Relaxed structures from a DFT study of the gas-phase ligand exchange InCl3 + Al(N(CH3)2)3 → In(N(CH3)2)Cl2 + Al(N(CH3)2)2Cl

They can include metastable forms and fragments. Learned potentials proposed many of the starting structures.

The products' complex (1 Al, 6 C, 3 Cl, 18 H, 1 In and 3 N atoms, singlet), relaxed in ωB97X-D3(BJ):
32
pbc="F F F"
In -1.722 0.275 -1.452
Cl -2.09 1.166 -3.558
Cl -3.498 -0.663 -0.292
Cl 2.731 0.851 -0.484
Al 0.797 0.152 0.065
C 1.836 -0.76 2.563
H 2.746 -0.343 2.108
H 1.671 -0.239 3.528
H 2.034 -1.825 2.799
N 0.699 -0.612 1.674
C -0.512 -1.154 2.253
H -0.416 -2.236 2.476
H -0.777 -0.652 3.206
H -1.376 -1.041 1.579
C -0.146 -2.364 -1.011
H -0.654 -2.9 -1.829
H 0.818 -2.862 -0.813
H -0.765 -2.445 -0.109
N 0.066 -0.95 -1.368
C 0.808 -0.854 -2.642
H 1.798 -1.329 -2.549
H 0.966 0.197 -2.92
H 0.25 -1.344 -3.457
C -0.007 2.712 -1
H -0.831 3.389 -1.278
H 0.47 2.359 -1.924
H 0.746 3.278 -0.429
N -0.511 1.572 -0.206
C -1.156 2.059 1.025
H -0.419 2.555 1.679
H -1.603 1.227 1.582
H -1.953 2.783 0.787
